Calculated properties

We ran r2SCAN with spin–orbit coupling on Y$_{3}$MnNi$_{8}$ (R3m) and found that its Mn orbital moment for magnetization along the c axis is 0.010 μB and its Mn orbital magnetic moment (spin quantization axis along a) is 0.011 μB.
When MnRuIrAl (F-43m) is calculated with r2SCAN with spin–orbit coupling, the Mn orbital moment for magnetization along [1 −1 1] is 0.056 μB, the Ru orbital moment for magnetization along [1 −1 1] is -0.035 μB and the Ir orbital moment for magnetization along [110] is 0.005 μB.
When TiMn2Al5 (I4/mmm) is calculated with r2SCAN with spin–orbit coupling, the Mn orbital moment for magnetization along the c axis is 0.017 μB and the Mn orbital magnetic moment (spin quantization axis along a) is 0.018 μB.
We ran r2SCAN with spin–orbit coupling on Zr$_{3}$Fe$_{5}$Co$_{3}$Al (R3m) and found that its Al orbital moment for magnetization along the c axis is -0.003 μB and its Al orbital magnetic moment (spin quantization axis along a) is -0.003 μB.